Computed values

Pb3Be3S2Se4 (space group #8), -0.75% uniaxial strain parallel to [010]; r²SCAN; onset of strong absorption (10 per μm): 2.433 eV; reflectance at 589 nm: 28.69 %; refractive index at 589 nm: 3.261; extinction coefficient at 589 nm: 0.368; refractive index at 193 nm: 1.811; extinction coefficient at 193 nm: 1.933
MgCd2S2Se (space group #107); PBEsol+D3(BJ) (remark: doubtful: it includes the strain energy of another functional's geometry); formation energy: -0.87 eV/atom